First-principles data

formula & symmetry & case & theory & remark & result \\
\hline
VCr5 & Cmmm & - & rev-vdW-DF2 & - & DOS within ~0.2 eV of E_F 0.593 states/eV per atom \\
(11-20) YScPd2Ga2 surface & P-3m1 & film thickness 6.6 Å & HSE06 & - & DOS within ~0.2 eV of E_F 0.563 states/eV per atom \\
Mg2IrSi2 & P4/mbm & (100) surface, 15.5 Å film & HSE06 & - & DOS within ~0.2 eV of E_F 0.292 states/eV per atom \\
(110) Pd5Zn4Al surface & P4/mmm & film thickness 8.8 Å & HSE06 & doubtful & DOS within ~0.2 eV of E_F 0.240 states/eV per atom \\
(010) Ca2GaSi surface & Amm2 & film thickness 13.2 Å & WC & - & DOS within ~0.2 eV of E_F 0.452 states/eV per atom \\
HfWSi2C4 & P3m1 & - & OFR2 & - & DOS within ~0.2 eV of E_F 0.317 states/eV per atom \\
(10-10) Hf3IrAl3Si2 surface & P-62m & film thickness 22.7 Å & MGGAC & - & DOS within ~0.2 eV of E_F 0.492 states/eV per atom \\
MgZr2Au3 & - & (101)-oriented film, ~12 Å thick ({301} of the parent tetragonal lattice), outermost Au replaced by Cu & HISS & - & DOS within ~0.2 eV of E_F 0.595 states/eV per atom \\
NbNiSi2 & P4/nmm & - & TM & - & DOS within ~0.2 eV of E_F 0.501 states/eV per atom; DOS spin polarization near E_F -13.70 %; max. atomic spin moment m_s 0.349 Bohr magnetons \\
(110) HfZrCSi surface & P4/mmm & film thickness 5.0 Å & r2SCAN & - & DOS within ~0.2 eV of E_F 0.202 states/eV per atom \\
(001) MgIr2O6 surface & P42/mnm & film thickness 4.6 Å & LDA & - & DOS within ~0.2 eV of E_F 1.273 states/eV per atom \\
ZrTi3Nb3 & - & (001)-oriented film, ~15 Å thick, indexed on the ordered crystal's axes & PBEsol & - & DOS within ~0.2 eV of E_F 1.517 states/eV per atom \\